{"compound": "rhombohedral ScInO3", "space_group": "R3c", "system": "(10-10) in-plane biaxial strain of +1.5%", "method": "PET-OMAD-S+D3(BJ) (machine-learned potential)", "strain energy [meV/atom]": 3.977, "average of the two in-plane principal stresses (tension taken as positive) [GPa]": 3.516}
{"compound": "monoclinic MgZn3O4", "space_group": "Cm", "system": "(100) in-plane biaxial strain of +2.4%", "method": "DFT (LDA)", "remark": "doubtful: it includes the strain energy of another functional's geometry", "strain energy [meV/atom]": 15.56}
{"compound": "tetragonal MnFeCo3Ni3", "space_group": "P4mm", "system": "uniaxial [001] strain of +4.5%", "method": "MEAM (force field)", "strain energy [meV/atom]": 11.48, "axial stress under uniaxial loading (tensile positive) [GPa]": 7.407}
{"compound": "orthorhombic Pb2SnS2Te", "space_group": "Immm", "system": "(001) in-plane biaxial strain of -1.5%", "method": "PET-OMat-S (machine-learned potential)", "strain energy [meV/atom]": 3.231, "average of the two in-plane principal stresses (tension taken as positive) [GPa]": -1.180}